Simulation summary

compound	case	theory	computed energy band gap (at the transition state) [eV]
polar orthorhombic (Pca21) ZrO2 with Y on 6.25% of the cation sites and compensating vacancies on 1.56% of the O sites	(111) film at +1% biaxial strain, one quasi-random Zr30Y2O63 cell, uniform polarization reversal with oxygen crossing the cation planes, through Pbcm	HSE06 on r2SCAN+rVV10 geometries	4.76